Q: What does DFT-PBEsol give for VHfCN in R3m (remark: without LO-TO splitting)?
A: The top optical phonon is 688 cm⁻¹.

Task: estimate the DFT-PBEsol result for Co2 Hf2 Pt1 in No. 127.
Answer: density of states within about 0.2 eV of the Fermi level 0.969 states/eV per atom, spin polarisation near the Fermi level 5.34 %, shear modulus (Hill average) 54.83 GPa, Young's modulus (Hill average) 150.4 GPa, elastic constant C11 271.8 GPa and elastic constant C12 155.8 GPa

When Mn1 O3 Sr1 (cubic, Pm-3m) is measured, the ordered moment is 2.6 μB (for Mn, 77 K).
Q: What does MS-B86bl give for Mn1 O3 Sr1 in No. 167 (remark: not the ground state)?
A: The largest spin moment on one atom is 2.686 μB.

Q: What does PET-OMAD-S (machine-learned potential) give for Ba1 Pb6 in No. 63?
A: The lowest optical phonon at the zone centre (negative if imaginary) is -28.72 cm⁻¹.